* V₂IrPd₃ [Pmm2, No. 25]: r²SCAN number of electrons in occupied 3d states per V atom 3.8, normalized first moment of the occupied V 3d projected density of states about EF -1.90 eV, number of electrons in occupied 5d states per Ir atom 8.0, normalized first moment of the occupied Ir 5d projected density of states about EF -3.09 eV, number of electrons in occupied 4d states per Pd atom 9.2, normalized first moment of the occupied Pd 4d projected density of states about EF -3.38 eV
* (NH4)2Mg(SO4)2·6H2O [P21/c]: r²SCAN+rVV10 number of electrons in occupied 2p states per O atom 5.0, DOS-weighted average of E − E_VBM over occupied O 2p states -2.78 eV
* C₁₁H₁₆Ag₄I₄N₄ [P2/c, No. 13]: r²SCAN+rVV10 number of electrons in occupied 1s states per H atom 0.7, DOS-weighted average of E − E_VBM over occupied H 1s states -5.85 eV, number of electrons in occupied 5p states per I atom 5.5, DOS-weighted average of E − E_VBM over occupied I 5p states -1.96 eV
* Pd₃CuS [P2₁, No. 4]: r²SCAN number of electrons in occupied 4d states per Pd atom 9.3, normalized first moment of the occupied Pd 4d projected density of states about EF -2.82 eV, number of electrons in occupied 3d states per Cu atom 9.7, normalized first moment of the occupied Cu 3d projected density of states about EF -2.45 eV, number of electrons in occupied 3p states per S atom 4.4, normalized first moment of the occupied S 3p projected density of states about EF -5.63 eV
* LaAgIn2 [Cmcm]: r²SCAN number of electrons in occupied 5d states per La atom 2.2, normalized first moment of the occupied La 5d projected density of states about EF -2.14 eV, number of electrons in occupied 4f states per La atom 0.1, normalized first moment of the occupied La 4f projected density of states about EF -1.53 eV, number of electrons in occupied 4d states per Ag atom 9.7, normalized first moment of the occupied Ag 4d projected density of states about EF -5.19 eV
* Ag3In8Ga [Pm-3m]: r²SCAN number of electrons in occupied 4d states per Ag atom 9.7, normalized first moment of the occupied Ag 4d projected density of states about EF -5.61 eV, number of electrons in occupied 5s states per In atom 1.2, normalized first moment of the occupied In 5s projected density of states about EF -5.24 eV, number of electrons in occupied 5p states per In atom 1.9, normalized first moment of the occupied In 5p projected density of states about EF -3.31 eV
* LaAg2O4 [I41/a]: r²SCAN number of electrons in occupied 2p states per O atom 4.9, DOS-weighted average of E − E_VBM over occupied O 2p states -3.03 eV
* Y₄CNS₂ [P3̄m1, No. 164]: r²SCAN number of electrons in occupied 4d states per Y atom 1.7, normalized first moment of the occupied Y 4d projected density of states about EF -3.25 eV, number of electrons in occupied 2p states per C atom 3.4, normalized first moment of the occupied C 2p projected density of states about EF -1.83 eV, number of electrons in occupied 2p states per N atom 4.2, normalized first moment of the occupied N 2p projected density of states about EF -3.76 eV
* ordered HfSe₀.₅S₁.₅ [P3̄m1, No. 164]: r²SCAN+rVV10 number of electrons in occupied 5d states per Hf atom 2.6, number of electrons in occupied 4p states per Se atom 4.5, DOS-weighted average of E − E_VBM over occupied Se 4p states -2.19 eV, number of electrons in occupied 3p states per S atom 4.6, DOS-weighted average of E − E_VBM over occupied S 3p states -2.67 eV
* CrMn4Co10Ga5 [R-3m]: r²SCAN number of electrons in occupied 4s states per Ga atom 1.2, normalized first moment of the occupied Ga 4s projected density of states about EF -7.54 eV, number of electrons in occupied 4p states per Ga atom 2.7, normalized first moment of the occupied Ga 4p projected density of states about EF -3.74 eV
* Sc₄Ta₂In₃N₃ [C2/c, No. 15]: r²SCAN number of electrons in occupied 3d states per Sc atom 1.8, normalized first moment of the occupied Sc 3d projected density of states about EF -2.65 eV, number of electrons in occupied 5d states per Ta atom 3.6, normalized first moment of the occupied Ta 5d projected density of states about EF -2.97 eV, number of electrons in occupied 5s states per In atom 1.2, normalized first moment of the occupied In 5s projected density of states about EF -5.71 eV
* Nb₅Cu [P4/mmm, No. 123]: r²SCAN number of electrons in occupied 4d states per Nb atom 4.3, normalized first moment of the occupied Nb 4d projected density of states about EF -1.78 eV, number of electrons in occupied 3d states per Cu atom 9.6, normalized first moment of the occupied Cu 3d projected density of states about EF -3.38 eV